{"formula": "orthorhombic CoCeSi (101) surface", "sg": "Pnma", "xc": "RPBE", "remark": "on (101), next to Ce, Co and Si", "dissociative adsorption barrier of gas-phase N2 (RPBE) [eV]": 0.04, "dissociation barrier of adsorbed N2 (RPBE) [eV]": 0.58, "N2 dissociation TS energy (RPBE) [eV]": 0.04, "dissociative chemisorption energy of N2 with fragments on neighbouring sites at the RPBE level [eV]": -1.90}
{"formula": "IrSbP", "sg": "Pbca", "xc": "r2SCAN+rVV10", "ρ [g/cm³]": 10.42, "formation energy with respect to competing phases [meV/atom]": -8, "atomization energy per atom [eV per atom]": 5.26}
{"formula": "orthorhombic FeTiSi2 (121) surface", "sg": "Pbam", "xc": "DFT-r2SCAN", "workfunction [eV]": 4.48}
{"formula": "cubic Mg26SiSe27", "sg": "F-43m", "xc": "HSEsol", "ΔE_f [eV per atom]": -1.33}
{"formula": "triclinic Sr4Ce4O13", "sg": "P1", "xc": "DFT-r2SCAN", "separation between the STH level and the top of the valence band [eV]": 1.81, "self-trapping energy E_ST of a hole [eV]": 0.92}
{"formula": "hexagonal Co3Ti2Si", "sg": "P6_3/mmc", "xc": "DFT-PBEsol", "shear modulus [GPa]": 98, "Young's modulus (Y) [GPa]": 257}
{"formula": "tetragonal NiZr2Ge2PS (001) surface", "sg": "P4/nmm", "xc": "the study of adsorption in HSE06 (starting from r2SCAN's structures)", "H adsorption energy (HSE06) [eV]": 0.87, "energy of adsorption of CO from the Heyd–Scuseria–Ernzerhof (HSE06) functional [eV]": -0.40, "HSE06 adsorption energy difference E_ads(H) − E_ads(CO) [eV]": 1.27}
{"formula": "orthorhombic Ni3Zr4Ge", "sg": "Pmm2", "xc": "DFT-PBEsol", "average volume per atom [A^3/atom]": 16.8}
{"formula": "rhombohedral Os3Ce2Si", "sg": "R-3m", "xc": "DFT-r2SCAN", "shear modulus [GPa]": 20, "Young's modulus (Y) [GPa]": 59}
{"formula": "tetragonal Ag2Tb5Sb (102) surface", "sg": "I4/mcm", "xc": "r2SCAN+rVV10", "specific surface energy [J/m^2]": 1.24}
{"formula": "hexagonal AlFe2Ta4 (20-21) surface", "sg": "P6/mmm", "xc": "DFT-r2SCAN", "specific surface energy [J/m^2]": 2.78}
{"formula": "orthorhombic OsSiS", "sg": "Pmn2_1", "xc": "DD-r2SCANH with spin-orbit coupling", "calculated band-gap energy [eV]": 1.01}